Simulation summary

Within r²SCAN+rVV10, C₁₈H₁₇BrO₂S in P1̄, No. 2 is found to have a mean Bader basin volume (C) of 10.2 Å³, a mean Bader basin volume (H) of 6.6 Å³, a mean Bader basin volume (O) of 15.7 Å³, a mean Bader basin volume (S) of 16.2 Å³ and a mean Bader basin volume (Br) of 34.6 Å³.
Within DFT (r2SCAN), Zn₂Ni₂MgLa in P3̄m1, No. 164 is found to have an electrons per atom (filled shells, La 5d) of 2.5, a band centre from the Fermi level (filled shells, La 5d) of -2.01 eV, an electrons per atom (filled shells, La 4f) of 0.2, a band centre from the Fermi level (filled shells, La 4f) of -1.31 eV, an electrons per atom (filled shells, Ni 3d) of 9.0 and a band centre from the Fermi level (filled shells, Ni 3d) of -1.62 eV.